r²SCAN+rVV10 on rev-vdW-DF2 geometries predicts that an ordered monolayer of the alkene C8H8 (Si-H* + R-CH=CH2 → Si-CH2CH2R*, R = phenyl) on Si(111):H (1 H per topmost Si) (3.91 molecules/nm², 2 per cell) (remark: this kind of calculation missed its lab check; such changes were mostly too negative) has a change in work function on coating (the step in the vacuum level, with no band bending) of -0.50 eV.
ωB97M-V//PBE0-D3(BJ) predicts that gaseous Ru(C6H6)(cod) (cod: 1,5-cyclooctadiene) has a ground-state spin multiplicity of 1.
LAK on r²SCAN geometries gives an O atom (bonded to 2 Ga and 1 Zn; 1.91 Å from the defect) at an O vacancy (charge +2; the missing O was bonded to 1 In, 1 Ga and 2 Zn; nearest metals In at 2.4 Å, Zn at 2.4 Å, Ga at 2.6 Å, Zn at 3.0 Å and Zn at 3.2 Å) in amorphous InGaZnO4 generated with a cooling rate of 270 K/ps (remark: such values missed their lab check; a learned potential made the glass) a quadrupole coupling C_Q of ¹⁷O of 3.83 MHz.
r²SCAN-D4//ωB97X-D3(BJ) gives the gas-phase dissociative ionization e⁻ + SiH3(hfac) → SiH3⁺ + hfac + 2 e⁻ (hfac: hexafluoroacetylacetonato) (remark: not checked against measurements) a thermochemical threshold energy at 0 K of 12.20 eV.